crystal	case	theory	remark	isotropic As-75 hyperfine coupling of the atom with the most spin (charge state +1) [MHz]
Ge on Ga's site with added H near the interface of Al2O3 on cation-terminated In0.5Ga0.5As(001)	3.6 Å into the In0.5Ga0.5As from interface 1, the upper cation-terminated (001) face of In0.5Ga0.5As against Al2O3	HSE06	one site in one model; this method missed its lab check	181.1